Computed values

r²SCAN+rVV10 gives the reaction HfCp(OMe)3 → Hf(OMe)3* + C5H5* (HfCp(OMe)3 = (cyclopentadienyl)trimethoxohafnium) on clean Mo(110) (1.12 nm² supercell) (remark: not checked against measurements) a reaction energy with the products still adsorbed, referenced to the separated reactants of -3.71 eV. optB88-vdW//rev-vdW-DF2 predicts that the elementary step Ru(CH2C(CH)CH2)(ads) → Ru(ads) + CH2C(CH)CH2(ads) on the Ru(0001) surface (remark: this method puts whole depositions too far uphill) has a surface reaction energy ΔE, each adsorbate in its own cell of 0.32 eV. r²SCAN+rVV10//rev-vdW-DF2 predicts that the surface reaction CH3CH2OH* + F* ⟶ CH3CH2O* + HF* on the Rh(111) slab (remark: not checked against measurements; the slab's lower magnetic state isn't used) has a surface reaction energy ΔE, each adsorbate in its own cell of 0.12 eV. RPBE//r²SCAN+rVV10 predicts that the reaction Hf(NEtMe)4 → Hf(NEtMe)3* + NEtMe* (dissociative adsorption) on bare TiN(100) (1.16 nm² cell) (remark: not checked against measurements) has a reaction energy from separated reactants to product of 1.52 eV and a product energy referenced to the separated reactants, at the energetically preferred site found of 1.43 eV. RPBE//rev-vdW-DF2 predicts that IrCl(CO)(ads) → Ir(CO)(ads) + Cl(ads) on the Ir(111) surface (remark: this method puts whole depositions too far uphill) has a surface reaction energy ΔE, each adsorbate in its own cell of 0.41 eV. optB88-vdW//r²SCAN+rVV10 predicts that the reaction Hf(NO3)4 → HfN4O12* (with its ring open) at a full inhibitor layer of (dimethylamino)trimethylsilane (bound by SiMe3(NMe2) → SiC5H14N* + ½ H2; 2.0 per nm²) on clean W(110) (1.48 nm² supercell) (remark: not checked against measurements; other bonds change too; the inhibitors move aside, over an unknown barrier) has a reaction energy with the products still adsorbed, referenced to the separated reactants of -8.93 eV. r²SCAN+rVV10 gives the reaction [C5H13O2Si]* + Ru(PhEt)(Et-chd) → [C5H13O2Si]Ru(PhEt)* + Et-chd (Ru(PhEt)(Et-chd) = (1-ethyl-1,4-cyclohexadiene)(ethylbenzene)ruthenium) at a full inhibitor layer of trimethoxy(propyl)silane (bound by Si(nPr)(OMe)3 + H* → SiC5H13O2* + CH4O; 2.8 per nm²) on a-SiO2 (4.1 OH/nm²) (1.45 nm² supercell) (remark: not checked against measurements; one patch of a glass that a learned potential made; the slab has a lower form) a ΔE_r for non-interacting reactants going to non-interacting products of 2.53 eV. r²SCAN+rVV10 gives the reaction Ge2H6(g) → GeH3* + GeH3* (dissociative adsorption) at the two atoms of the upper terrace's last dimer (bare Si and bare Si) on otherwise H-passivated Si(001)-2×1 surface with rebonded SB steps (4.73 nm² surface cell) (remark: not checked against measurements; other bonds change too; the product isn't quite the equation's) a reaction energy from separated reactants to product of -1.21 eV. optB88-vdW//rev-vdW-DF2 predicts that the elementary step SiHCl* + * → SiCl* + H* on Mo3Si(110) with Si termination (remark: not checked against measurements) has a surface reaction energy ΔE, each adsorbate in its own cell of 0.26 eV. r²SCAN+rVV10//rev-vdW-DF2 gives the reaction SiI4* → SiI3* + I* on Ni/Si-terminated NiSi(111) (remark: not checked against measurements) a surface reaction energy ΔE, each adsorbate in its own cell of -2.07 eV. optB88-vdW//rev-vdW-DF2 gives the reaction Mo(HF)(NH)F2* → Mo(NH)F2* + HF* on Mo/N-terminated β-Mo2N(001) (remark: this method puts whole depositions too far uphill) a surface reaction energy ΔE, each adsorbate in its own cell of -0.36 eV. optB88-vdW//rev-vdW-DF2 predicts that IrCl(CO)3_ads + SiI3_ads → Ir(CO)3_ads + SiClI3_ads over IrSi(011) with Si termination (cell axes b < a < c) (remark: this method puts whole depositions too far uphill) has a surface reaction energy ΔE, each adsorbate in its own cell of 0.98 eV.